Computed values

## hexagonal Ru [P63/mmc, No. 194], O–vacancy complex, equilibrium vacancies, 1 bar H2O + 1 bar H2, compound formation excluded
RPBE on rescaled r2SCAN geometries results
remark: not checked against measurements
log10 of the solubility in O atoms per host atom (100 °C): -54.5
log10 of the solubility in O atoms per host atom (400 °C): -31.1
log10 of the solubility in O atoms per host atom (800 °C): -20.0

## diamond cubic Si, Au_{Si}–C_{Si} center, N↑ − N↓ equivalent to 1 μB at q = 0 and 2 μB at q = -1
HSE06 results
remark: the spin is unsure
mass-weighted displacement ΔQ between the charge states (0/-1): 1.50 amu^½ Å
largest displacement of an atom between the charge states (0/-1): 0.10 Å

## perovskite SrTiO3 supercell of 8 formula units with 1 Ti replaced by Mg and 1 O removed, 0 K clamped monodomain response, lowest-energy atomic arrangement found, zero-stress geometry in P1, axes a_pc ≤ b_pc ≤ c_pc
PBEsol results
remark: the same calculation in r2SCAN+rVV10 missed its lab check; a very soft mode makes the permittivity uncertain along one axis; functionals disagree over twofold along one direction; the cell is polar, so this may be a frozen ferroelectric's response; omits the quantum motion that keeps real SrTiO3 non-polar
mean static permittivity: 510
static permittivity along a: 230
static permittivity along b: 203
static permittivity along c: 1090

## amorphous InGaZnO_x (In/Ga/Zn molar ratio 3/1/1), O atom (bonded to 3 In at 2.07 to 2.13 Å), undefected host, quenched structure no. 1
HSE06 on r2SCAN geometries results
remark: such values missed their lab check; a learned potential made the glass
quadrupole coupling C_Q of ¹⁷O: -3.84 MHz